Calculations on Ga1 Sb1 (uniaxial strain ∥ [111]: +3%, transverse dimensions constant) with GGA-PBEsol yield a lowest zone-center optical phonon frequency (negative if imaginary) of 206.7 cm-1.

With GGA-PBEsol, we obtain for a 2D form of Ge1 Te1 (+0.5% equibiaxial in-plane strain) an EA of 3.5 eV.